First-principles data

compound	space group	system	method	DOS within ~0.2 eV of EF [states/eV per atom]
TiCoSi	P-62m	+1.5% uniaxial strain along [0001]	DFT (PBE)	0.677